Simulation summary

Compound  Theory  Remark  Activation energy for surface diffusion by hopping, second-lowest-barrier direction [eV]
single silver adatom on a bare InAs(110) surface  r2SCAN+rVV10  this method missed its lab check on barriers; the program warned about an electronic state  0.867
isolated Os atom on pristine Pnma-NiSi(010) (b < a, c)  RPBE  the same calculation in r2SCAN+rVV10 missed its lab check on barriers; probably depends on the cell's size; the thin slab distorts; the surface is metastable, as it has a lower form  2.308